First-principles data

Task: estimate the DFT-PBEsol result for a Sb atom occupying a Si lattice site in HfSiC₂ (space group No. 36) (under +1.5% of biaxial strain in the (10-10) plane (on the ordered crystal's own axes), 1 in 8).
Answer: calculated maximum gap around the Fermi energy 0.844 eV and calculated energy gap between occupied and unoccupied states 0.000 eV

Task: estimate the PET-MAD-S 1.6 (machine-learned potential) result for a neutral C vacancy (site 1 of 2) in GeSi9C2 (space group P1) (24-atom cell, from the pure elements).
Answer: E_form 0.9 eV

Q: What does DFT (LDA) give for TaMoN₂(101̄0) surface (space group No. 164) (7.4 Å film)?
A: The surface energy γ is 2.6 J m⁻².

Task: estimate the LAK result for a Nb atom occupying a W lattice site in HfTiW₄ (space group No. 216) (6.25% Nb).
Answer: average DOS within approximately ±0.4 eV of the Fermi level 0.440 states/eV per atom

Task: estimate the SevenNet-l3i5 (machine-learned potential) result for V substituting for Pt in a sheet of PtTe2 (1 in 12).
Answer: substitution energy 0.6 eV

Task: estimate the DFT-PBE result for a neutral Nb self-interstitial in LaYNb₂O₈ (space group No. 5) (24-atom cell, from the pure elements).
Answer: E_form 2.8 eV

Q: What does PBE+D3(BJ) give for a Bi atom occupying a Se lattice site (site 3 of 4) in W₃MoSe₈ (space group No. 25) (1 in 16) (remark: doubtful: the moment doesn't fit the electron count, so bands are partly filled on this k-mesh)?
A: The calculated maximum gap around the Fermi energy is 0.563 eV and the calculated energy gap between occupied and unoccupied states is 0.000 eV.

Task: estimate the DFT (LDA) result for Al2AsSb (space group Cm).
Answer: average DOS within approximately ±0.2 eV of the Fermi level 0.361 states/eV per atom